Calculated properties

DFT (r2SCAN) gives Ba2Ti5O9 (001) (space group P4/mmm) a surface energy of 1.18 J/m2. DFT (r2SCAN) gives Sr3Si2As4 (24-1) (space group C2/c) a surface energy of 0.55 J/m2. DFT (r2SCAN) predicts that Hf3Nb2Ga3 (11-21) (space group P6_3/mcm) has a surface energy of 2.32 J/m2. DFT (r2SCAN) predicts that the (100) surface of Sc2Te (space group Pnma) has a surface energy of 0.80 J/m2. DFT (r2SCAN) gives MgAl2Te4 (102) (space group I-4) a surface energy of 0.45 J/m2. DFT (r2SCAN) predicts that the (10-17) surface of ScInO3 (space group R-3) has a surface energy of 1.47 J/m2. DFT (r2SCAN) predicts that L21 Co2HfAl (210) has a surface energy of 2.71 J/m2. r2SCAN+rVV10 predicts that RbCdBr3 (102) (space group Pnma) has a surface energy of 0.27 J/m2.